Computed values

Calculations on Mg2CdZnO4 [R3m] with MACE-MPA-0 (machine-learned potential) (remark: without LO-TO splitting) yield an ω_max(Γ) of 542 cm-1.

With HSE06 hybrid DFT, we obtain for KNa2BiBr6 [R3] (+1.6% equibiaxial strain in (0001), other strain components zero) (remark: without LO-TO splitting) an ω_max(Γ) of 159 cm-1.

Calculations on BiSc2AlN4 [Pmmm] with GGA-PBEsol (remark: without LO-TO splitting) yield an ω_max(Γ) of 596 cm-1.

Calculations on CaH4O2BrCl [Imm2] with MACE-MPA-0 (machine-learned potential) (remark: without LO-TO splitting) yield an ω_max(Γ) of 3493 cm-1.

With rVV10, we obtain for ZrSn2S5Se [P3m1] (remark: without LO-TO splitting) an ω_max(Γ) of 326 cm-1.

With DFT-LDA, we obtain for niobium monoxide (NbO) [Pm-3m] ((110) in-plane biaxial strain of +3%) (remark: without LO-TO splitting) an ω_max(Γ) of 514 cm-1.

With GGA-PBEsol, we obtain for TiGeO4 [I-4m2] (remark: without LO-TO splitting) an ω_max(Γ) of 743 cm-1.

Calculations on BeCu2BrCl3 [Cm] ((010) in-plane biaxial strain of -0.8%) with GGA-PBEsol (remark: without LO-TO splitting) yield an ω_max(Γ) of 543 cm-1.

With GGA-PBEsol, we obtain for θ-Al2Cu (remark: without LO-TO splitting) an ω_max(Γ) of 325 cm-1.

With EAM (force field), we obtain for beta-tungsten ((110) in-plane biaxial strain of +1.2%) (remark: without LO-TO splitting) an ω_max(Γ) of 188 cm-1.

With HSE06 hybrid DFT, we obtain for GaAlNSb [P3m1] (remark: without LO-TO splitting) an ω_max(Γ) of 757 cm-1.

With HSE06 hybrid DFT, we obtain for gadolinium oxyfluoride (GdOF) [P4/nmm] (remark: without LO-TO splitting) an ω_max(Γ) of 535 cm-1.

With PBEsol+D3(BJ), we obtain for SrIn2P2 [R-3m] (remark: without LO-TO splitting) an ω_max(Γ) of 284 cm-1.

With GGA-PBEsol, we obtain for LaPtGa [P63/mmc] (remark: without LO-TO splitting) an ω_max(Γ) of 196 cm-1.

Calculations on TaPd2Ga [P4/mmm] with GGA-PBEsol (remark: without LO-TO splitting) yield an ω_max(Γ) of 197 cm-1.

Calculations on Ti2VW [Fm-3m] with HSE06 hybrid DFT (remark: without LO-TO splitting) yield an ω_max(Γ) of 268 cm-1.

Calculations on AlSCl [C2/m] with r2SCAN+D3(BJ) (remark: without LO-TO splitting) yield an ω_max(Γ) of 580 cm-1.

With SevenNet-l3i5 (machine-learned potential), we obtain for MgSc2GeO6 [P-3m1] ((0001) in-plane biaxial strain of +1.6%) (remark: without LO-TO splitting) an ω_max(Γ) of 744 cm-1.

Calculations on Hf2V3Co [R-3m] with r2SCAN meta-GGA (remark: without LO-TO splitting) yield an ω_max(Γ) of 329 cm-1.

With PET-OMAD-S (machine-learned potential), we obtain for SrZnInAl2 [Imm2] (remark: without LO-TO splitting) an ω_max(Γ) of 312 cm-1.

With HSE06 hybrid DFT, we obtain for Ga4NP2As [Pmm2] (on the lattice of Ga4NP2Sb) (remark: without LO-TO splitting) an ω_max(Γ) of 451 cm-1.

Calculations on NbIr3 [Pm-3m] (+3% uniaxial strain along [110], other dimensions held) with PET-MAD-S 1.6 (machine-learned potential) (remark: without LO-TO splitting) yield an ω_max(Γ) of 165 cm-1.

With GGA-PBEsol, we obtain for Hf2TiPt9 [P-3m1] (-2.25% equibiaxial strain in (0001), other strain components zero) (remark: without LO-TO splitting) an ω_max(Γ) of 220 cm-1.

Calculations on magnesium hafnate (MgHfO3) [R3c] with r2SCAN meta-GGA (remark: without LO-TO splitting) yield an ω_max(Γ) of 762 cm-1.